Simulation summary

pristine (110) facet of rutile-type TiO2, surface Ti atom (bonded to 5 O, and to Cl of the adsorbate; 1.0 Å below the adsorbate-free surface's top heavy atom) beside reacted SiMe3Cl (split into C3H9Si (on O) and Cl (on Ti)), areal coverage of 0.87 per square nanometer by PBEsol ΔSCF on r²SCAN+rVV10 geometries (remark: its lab check passed, but had no case like this; its calibration, in a metal, may not carry over; other products may be lower; less sure, as electrons probably drifted into a level that the hole pulls down; less sure for a transition metal in a compound) -> binding energy Eb of the titanium 2p3/2 level with respect to the vacuum level of the surface without adsorbates (calibrated to one measured line) 463.49 eV
bare (010) surface of NiSi (space group Pnma, b < a and b < c), Ti atom (in I2Ti; bonded to 2 I, and to 3 Si and 3 Ni of the surface) of reacted TiI4 (split into I2Ti (on Ni and Si), I (on Si) and I (on Ni)), areal coverage of 0.89 per square nanometer by r²SCAN ΔSCF on r²SCAN+rVV10 geometries (remark: its lab check passed, but had no case like this; the thin slab distorts; the surface is metastable, as it has a lower form; its calibration, in a metal, may not carry over; other products may be lower; less sure for a transition metal in a compound) -> Ti 2p3/2 binding energy (referenced to the Fermi level, calibrated to one measured line) 454.19 eV
amorphous Ta2O5 layer between (001)-oriented TiN electrodes with an additional 5.2 oxygen atoms per square nanometre, Ti atom (bonded to 1 O at 1.80 Å and 4 N at 1.98 to 2.28 Å; 2.3 Å from the defect's centre; in the electrode's outer plane) at an N vacancy (in the electrode's outer plane) in a stack by LAK ΔSCF on r²SCAN geometries (remark: atoms' shifts narrowly missed their lab check; one small model of the interface) -> Ti 2p3/2 BE (vs. EF, calibrated to one measured line) 455.76 eV, Ti 2p BE shift vs. the mean BE inside the defect-free electrode 0.84 eV
o-phase Hf0.5Zr0.5O2 MIM stack with TiN(111) as both electrodes, Ti atom (bonded to 4 N at 2.02 to 2.11 Å and 1 O at 2.11 Å; 3.0 Å from the defect's centre; in the electrode's outer plane that the polarization points towards) at a Ti vacancy (in the electrode's outer plane that the polarization points towards) in a stack by PBEsol ΔSCF on r²SCAN geometries (remark: atoms' shifts narrowly missed their lab check; one small model of the interface; atoms move off their sites; the stack's own moments are left out) -> Ti 2p3/2 BE (vs. EF, calibrated to one measured line) 455.02 eV, Ti 2p BE shift vs. the mean BE inside the defect-free electrode -0.54 eV, initial-state component of the Ti 2p binding-energy shift, referenced to the average peak position inside the electrode in the defect-free structure -0.66 eV, final-state contribution to the Ti 2p core-level shift relative to the mean line inside the electrode without the defect 0.12 eV
Si0.5Ge0.5(100) surface with OH bound to the Si atom and H to the Ge atom of each dimer, on alternating sides of the row, Ti atom (in C6H18N3Ti; bonded to 3 N, and to O of the surface) of the adsorbed product of the step O-H* + Ti(NMe2)4 → O-Ti(NMe2)3* + HNMe2, areal coverage of 0.82 per square nanometer by HSE06 ΔSCF on r²SCAN+rVV10 geometries (remark: its lab check passed, but had no case like this; one random arrangement of the alloy; its calibration, in a metal, may not carry over; the product may have lower forms; less sure, as electrons probably drifted into a level that the hole pulls down; less sure for a transition metal in a compound) -> binding energy Eb of the titanium 2p3/2 level with respect to the vacuum level of the surface without adsorbates (calibrated to one measured line) 460.14 eV
(10-10) surface of AlN with one OH group bound to each outermost aluminum atom and one hydrogen atom to each outermost nitrogen atom, Ti atom (bonded to 4 Cl, and to 2 O of the surface) of intact adsorbed TiCl4, areal coverage of 1.08 per square nanometer by PBEsol ΔSCF on r²SCAN+rVV10 geometries (remark: its lab check passed, but had no case like this; the surface is metastable, as it has a lower form; its calibration, in a metal, may not carry over; less sure, as electrons probably drifted into a level that the hole pulls down; less sure for a transition metal in a compound) -> binding energy Eb of the titanium 2p3/2 level with respect to the vacuum level of the surface without adsorbates (calibrated to one measured line) 462.62 eV
TiSi2(001) (Strukturbericht C54, clean surface), surface Ti atom (bonded to H and 8 Si, and to Si of the adsorbate; level with the adsorbate-free surface's top heavy atom) beside intact adsorbed SiH2, areal coverage of 0.64 per square nanometer by PBEsol ΔSCF on r²SCAN+rVV10 geometries (remark: its lab check passed, but had no case like this; the thin slab distorts; the surface is metastable, as it has a lower form; its calibration, in a metal, may not carry over) -> Ti 2p3/2 binding energy (referenced to the Fermi level, calibrated to one measured line) 453.74 eV
Ti(0001) (clean surface), surface Ti atom (bonded to H and 9 Ti, and to N, C and Si of the adsorbate; 0.3 Å above the adsorbate-free surface's top heavy atom) beside reacted SiMe2(NMe2)2 (split into C4H10NSi (on Ti), 2 × H (on Ti) and C2H6N (on Ti)), areal coverage of 0.84 per square nanometer by PBEsol ΔSCF on r²SCAN+rVV10 geometries (remark: its lab check passed, but had no case like this; other products may be lower) -> Ti 2p3/2 binding energy (referenced to the Fermi level, calibrated to one measured line) 453.99 eV, Ti 2p3/2 BE shift from the substrate signal 0.26 eV
Cu(111) (clean surface), Ti atom (in C4H12N2Ti; bonded to 2 N, and to 4 Cu of the surface) of the adsorbed product of the step Ti(NMe2)3* → Ti(NMe2)2* + NMe2* (earlier: Ti(NMe2)4 dissociates at its bond to NMe2), areal coverage of 1.14 per square nanometer by r²SCAN ΔSCF on r²SCAN+rVV10 geometries (remark: its lab check passed, but had no case like this; its calibration, in a metal, may not carry over; the product may have lower forms; less sure for a transition metal in a compound) -> Ti 2p3/2 binding energy (referenced to the Fermi level, calibrated to one measured line) 454.77 eV
β-Ga2O3 (010) surface without adsorbates, Ti atom (in Cl3Ti; bonded to 3 Cl, and to 2 O of the surface) of the adsorbed product of the step TiCl4 → TiCl3* + Cl*, areal coverage of 0.73 per square nanometer by r²SCAN ΔSCF on r²SCAN+rVV10 geometries (remark: its lab check passed, but had no case like this; the surface is metastable, as it has a lower form; its calibration, in a metal, may not carry over; the product may have lower forms; less sure, as electrons probably drifted into a level that the hole pulls down; less sure for a transition metal in a compound) -> binding energy Eb of the titanium 2p3/2 level with respect to the vacuum level of the surface without adsorbates (calibrated to one measured line) 463.72 eV
clean TiN(100) surface, surface Ti atom (bonded to 5 N, and to Co of the adsorbate; level with the adsorbate-free surface's top heavy atom) beside the adsorbed product of the step CCTBA → CO* + C11H10Co2O5* (CCTBA dissociates at its Co-C bond), areal coverage of 0.86 per square nanometer by PBEsol ΔSCF on r²SCAN+rVV10 geometries (remark: its lab check passed, but had no case like this; its calibration, in a metal, may not carry over; the product may have lower forms) -> Ti 2p3/2 binding energy (referenced to the Fermi level, calibrated to one measured line) 454.97 eV
m-HfO2(010) with TiN(001) top and bottom electrodes, Ti atom (bonded to 5 N at 2.05 to 2.12 Å; 2.3 Å from the defect's centre; in the electrode's outer plane) at an O vacancy (2.2 Å into the monoclinic HfO2(010) from the electrode's outer plane) in a stack by r²SCAN ΔSCF (remark: atoms' shifts narrowly missed their lab check; one small model of the interface; the stack has a lower, rebuilt form) -> Ti 2p3/2 BE (vs. EF, calibrated to one measured line) 455.11 eV, Ti 2p BE shift vs. the mean BE inside the defect-free electrode 0.02 eV
W(110) (clean surface), Ti atom (in I3Ti; bonded to 3 I, and to 4 W of the surface) of reacted TiI4 (split into I3Ti (on W) and I (on W)), areal coverage of 0.88 per square nanometer by r²SCAN ΔSCF on r²SCAN+rVV10 geometries (remark: its lab check passed, but had no case like this; its calibration, in a metal, may not carry over; other products may be lower; less sure for a transition metal in a compound) -> Ti 2p3/2 binding energy (referenced to the Fermi level, calibrated to one measured line) 454.08 eV
clean InP(110) surface, Ti atom (in C6H18N3Ti; bonded to 3 N, and to P of the surface) of the adsorbed product of the step Ti(NMe2)4 → Ti(NMe2)3* + NMe2*, areal coverage of 0.68 per square nanometer by PBEsol ΔSCF on r²SCAN+rVV10 geometries (remark: its lab check passed, but had no case like this; its calibration, in a metal, may not carry over; the product may have lower forms; less sure, as electrons probably drifted into a level that the hole pulls down; less sure for a transition metal in a compound) -> binding energy Eb of the titanium 2p3/2 level with respect to the vacuum level of the surface without adsorbates (calibrated to one measured line) 460.52 eV